Formula & Case & Method & Remark & Result \\
\hline
amorphous SiO$_{2}$ surface with an OH density of 4.1 nm⁻² & reaction O-H* + AlEt3 → O-AlEt2* + C2H6 (AlEt3 = triethylaluminium) at a full inhibitor layer of (dimethylamino)trimethylsilane (bound by SiMe3(NMe2) + H* → SiC3H9* + C2H7N; 2.8 per nm²), less one molecule per cell,, simulation cell cross-section 1.45 nm² & r2SCAN+rVV10 & not checked against measurements; one patch of a glass that a learned potential made; the slab has a lower form & TS energy relative to separated reactants -0.43 eV; activation barrier relative to the adsorbed state 0.65 eV; inhibitor-induced shift in transition-state energy (inhibited minus uninhibited surface, each at its best site) 0.59 eV; adsorbed-product state energy with respect to the isolated reactants -2.89 eV; reaction energy between isolated reactants and isolated products -2.59 eV \\
amorphous Y$_{2}$Si$_{2}$O$_{7}$ network & reaction Si-O + H2O → Si-OH + H-O of one molecule with one Si-O bond, one scissile bond of 1.7 Å chosen for a low-energy product, 4 O around the attacked Si, 2 Si and 1 Y around the leaving O at 128° and 139° to the scissile bond & r2SCAN on r2SCAN+rVV10 geometries & barely checked against measurements; a learned potential made the glass; other bonds change too; probably about 0.2 eV too low, to judge by coupled cluster on molecules; the search is unsure in glasses with a metal; the highest of 3 saddles; the H passes by way of another atom & energy of the transition state with respect to the separated reactants (free molecule and glass) 1.46 eV \\
clean molybdenum (110) surface & reaction Mo(PhEt)2 → C16H19Mo* + H* (by C-H scission; Mo(PhEt)2 = bis(ethylbenzene)molybdenum) at a full inhibitor layer of bis(dimethylamino)dimethylsilane (bound by SiMe2(NMe2)2 → SiC6H17N2* + ½ H2; 2.0 per nm²), simulation cell cross-section 1.54 nm² & r2SCAN+rVV10 & not checked against measurements; a structure isn't fully relaxed; the inhibitors move aside, over an unknown barrier & TS energy relative to separated reactants 0.60 eV; inhibitor-induced shift in transition-state energy (inhibited minus uninhibited surface, each at its best site) 4.13 eV; adsorbed-product state energy with respect to the isolated reactants -0.56 eV \\
clean (100)-oriented TiN surface & reaction [C4H9S]* + MoOCl4 → Cl* + [C4H9S]MoOCl3* at a full inhibitor layer of butanethiol (bound by BuSH → C4H9S* + ½ H2; 5.6 per nm²), less one molecule per cell,, simulation cell cross-section 1.78 nm² & optB88-vdW//r2SCAN+rVV10 & not checked against measurements; the reference layer relaxed to a lower form; the top may be a constrained point on the way into the layer & TS energy relative to separated reactants -0.79 eV \\
amorphous Si3N4 with 4.3 NH2 and 4.3 NH per nm² & reaction [C4H10N]H* + Hf(NMe2)4 → [C4H10N]Hf(NMe2)3* + HNMe2 (Hf(NMe2)4 = tetrakis(dimethylamido)hafnium) at a full inhibitor layer of butylamine (bound by BuNH2 → C4H11N*; 1.7 per nm²), 1.16 nm² cell & rev-vdW-DF2//r2SCAN+rVV10 & not checked against measurements; an unconfirmed saddle; its edge-sharing tetrahedra may be unusually reactive; one patch of a glass that a learned potential made; other bonds change too; the slab has a lower form & TS energy relative to separated reactants -0.19 eV; activation barrier relative to the adsorbed state 0.72 eV \\
amorphous Al$_{2}$O$_{3}$ surface with an OH density of 7.2 nm⁻² & reaction PhPO3H2 → C6H6O3P* + H* (by O-H scission; PhPO3H2 = phenylphosphonic acid), simulation cell cross-section 1.11 nm² & ωB97M-V//r2SCAN+rVV10 & r2SCAN+rVV10 missed its lab check on barriers; a lower path may exist; one patch of a glass that a learned potential made; other bonds change too; the slab has a lower form & TS energy relative to separated reactants -1.66 eV \\
bare W(110) & reaction [S]* + SiH2I2 → I* + [S]SiH2I* at a full inhibitor layer of butanethiol (bound by BuSH → C4H9* + S* + ½ H2; 2.7 per nm²), 1.48 nm² cell & optB88-vdW//r2SCAN+rVV10 & not checked against measurements & TS energy relative to separated reactants -0.19 eV; activation barrier relative to the adsorbed state 0.53 eV; adsorbed-product state energy with respect to the isolated reactants -0.57 eV; reaction energy between isolated reactants and isolated products 3.07 eV \\
amorphous HfO$_{2}$ surface with an OH density of 6.7 nm⁻² & reaction O-H* + HfCp2Cl2 → O-Hf(C5H5)Cl2* + CpH (HfCp2Cl2 = dichlorobis(cyclopentadienyl)hafnium) at a full inhibitor layer of (dimethylamino)trimethylsilane (bound by SiMe3(NMe2) + H* → SiC3H9* + C2H7N; 2.5 per nm²), less one molecule per cell,, simulation cell cross-section 1.19 nm² & optB88-vdW//r2SCAN+rVV10 & not checked against measurements; from a constrained structure, not a true saddle; one patch of a glass that a learned potential made & TS energy relative to separated reactants 1.13 eV; activation barrier relative to the adsorbed state 2.44 eV; inhibitor-induced shift in transition-state energy (inhibited minus uninhibited surface, each at its best site) 1.86 eV \\
clean ruthenium (0001) surface & reaction Ru(PhEt)(Et-chd) → Ru(PhEt)* + Et-chd* (Ru(PhEt)(Et-chd) = (1-ethyl-1,4-cyclohexadiene)(ethylbenzene)ruthenium) at a full inhibitor layer of aniline (bound by aniline → C6H6N* + ½ H2; 1.9 per nm²), less one molecule per cell,, simulation cell cross-section 1.57 nm² & r2SCAN+rVV10 & not checked against measurements; from a constrained structure, not a true saddle & TS energy relative to separated reactants -1.17 eV; activation barrier relative to the adsorbed state 1.87 eV; inhibitor-induced shift in transition-state energy (inhibited minus uninhibited surface, each at its best site) 0.94 eV \\
Si$_{28}$B$_{24}$N$_{54}$C$_{8}$H$_{10}$ model of amorphous SiBCN with 8 at.% hydrogen & reaction B-C + NH3 → B-NH2 + H-C of one molecule with one B-C bond, 3-bond average, typical sites & rev-vdW-DF2 on r2SCAN+rVV10 geometries & barely checked against measurements; the glass is a bond-switching model; this glass's gap and easiest reactions may be those of defects; probably about 0.2 eV too low, to judge by coupled cluster on molecules & energy of the transition state with respect to the separated reactants (free molecule and glass) 1.81 eV \\
hydroxylated monoclinic ZrO2(-111), with 4.5 bridging OH per nm² & reaction [C4H8O]H* + Ru(EtCp)2 → [C4H8O]Ru(EtCp)* + EtCpH (Ru(EtCp)2 = bis(ethylcyclopentadienyl)ruthenium) at a full inhibitor layer of butanal (bound by butanal + H* → C4H9O*; 3.0 per nm²), less one molecule per cell,, 1.33 nm² cell & ωB97M-V//r2SCAN+rVV10 & not checked against measurements; an unconfirmed saddle & TS energy relative to separated reactants 1.80 eV; activation barrier relative to the adsorbed state 3.12 eV \\
clean cobalt (0001) surface & reaction [C2H5O]* + HfCl4 → Cl* + [C2H5O]HfCl3 at a full inhibitor layer of ethanol (bound by EtOH → C2H5O* + ½ H2; 5.4 per nm²), simulation cell cross-section 1.47 nm² & r2SCAN+rVV10 & not checked against measurements; a lower path may exist; the top may be a constrained point on the way into the layer & TS energy relative to separated reactants 0.46 eV \\